{"formula": "rubidium metazirconate", "sg": "C2/m, monoclinic", "xc": "r²SCAN", "mean atomic volume [Å^3/atom]": 17}